First-principles data

* Fe2Li2OSe3 (Pc): DFT (r2SCAN) E_form -1.05 eV/atom